DFT results

Compound  Space group  Functional  Result  experiment
Al1 C1 Gd2 Ni2  Immm  r²SCAN  ρ 7.37 g/cc; energy relative to competing phases 8 meV per atom; cohesive energy 5.22 eV/atom; Fermi-level density of states 0.69 per eV per atom  -
Cl5 Sn1 Tl1  C2/m  r2SCAN+rVV10  ρ 4.38 g/cc; energy relative to competing phases 5 meV per atom; cohesive energy 3.03 eV/atom  -
Cs1 Er1 Se3 Zn1  Cmcm  r2SCAN+rVV10  ρ 5.73 g/cc; energy relative to competing phases -33 meV per atom  density 5.66 g/cm³ (orthorhombic, 153 K, calculated from lattice parameters)
La1 N3 W1  R3c  r²SCAN  ρ 9.35 g/cc; cohesive energy 6.47 eV/atom  -